Simulation summary

| compound | case | method | remark | C_Q (e²qQ/h) of ¹⁷O [MHz] |
|---|---|---|---|---|
| glassy In<sub>2</sub>O<sub>3</sub> | O atom (bonded to 4 In at 2.19 Å), pristine, quenched model 7 | r²SCAN with semicore states | such values missed their lab check; a learned potential made the glass | 2.25 |
| a-In–Ga–Zn–O with cation ratio In:Ga:Zn = 1:1:2 | O atom (bonded to 2 In and 2 Zn; 3.02 Å from the defect) at an O vacancy with one H 3.7 Å away (charge -1; as H on metal; the missing O was bonded to 2 Ga and 1 Zn; the metals nearest to the vacant site are Zn at 1.4 Å, In at 1.9 Å, Zn at 2.3 Å, Ga at 3.0 Å and Zn at 3.3 Å) | LAK on r²SCAN geometries | such values missed their lab check; a learned potential made the glass; metals trap two of the electrons, and in HSE06 such forms are almost never as stable as charge +1 | -2.44 |